Calculated properties

HSE06 gives Bi₃Ni₂In₄Ag₂Sb [No. 5] (remark: doubtful: the cell and its end members may not have kept one structure) an energy of mixing from AgIn2NiBi2 and AgIn2NiSb2 in the F222 structure of -4.751 meV/atom.
HSE06 gives Ta₂SiB [No. 194] (same cell size and shape as Ta₂GaB) a density of states within about 0.2 eV of the Fermi level of 0.266 states/eV per atom.
PBEsol on HSE06 bands + spin-orbit coupling predicts that GaInSc₂N₄ [No. 8] has an electron mobility at 300 K (mean over directions) of 170.8 cm²/(V s).
HSE06 gives Al₅Co₄Nb [No. 123] a volume of 12.1 Å³ per atom.
r2SCAN predicts that Zn₃Cd₄S₇ [No. 160] has an energy of formation of -0.87 eV per atom.
PBEsol predicts that AuK₂As [No. 63] has a shear modulus (Hill average) of 11.02 GPa, a Young's modulus (Hill average) of 28.50 GPa, a Poisson's ratio (Hill average) of 0.293, a longitudinal speed of sound in a polycrystal of 2.729 km/s and a transverse speed of sound in a polycrystal of 1.476 km/s.
HSE12s predicts that GaBaSb [No. 156] has a computed smallest direct gap of 0.835 eV.
PBEsol predicts that Hf₂YN₃ [No. 164] (+2% [0001] uniaxial strain) has a volume of 12.3 Å³ per atom.
SevenNet-l3i5 (machine-learned potential) predicts that Sn₂YLa [No. 38] has a volume of 30.1 Å³ per atom.
LAK predicts that AlRhTiMg [No. 216] has an energy of formation of -0.61 eV per atom.
r2SCAN predicts that PtLu₂O₂ [No. 139] has a volume of 16.2 Å³ per atom.
LDA predicts that Cu₆IrRh [No. 123] (remark: doubtful) has a density of states within about 0.2 eV of the Fermi level of 0.781 states/eV per atom.
MACE-MPA-0 (machine-learned potential) gives Ga₂PtRh₃ [No. 10] (+1% (001) biaxial strain) a lowest optical phonon at the zone centre (negative if imaginary) of 44.50 cm⁻¹.
PBEsol predicts that Ni₂ScSi₂ [No. 69] has an elastic Debye temperature of 491.8 K.
rVV10 predicts that 1T-SiTe₂ (-2% [11-20] uniaxial strain) has a lowest optical phonon at the zone centre (negative if imaginary) of 77.44 cm⁻¹.
HSE06 gives chalcopyrite GaAgS₂ a lowest optical phonon at the zone centre (negative if imaginary) of 40.41 cm⁻¹.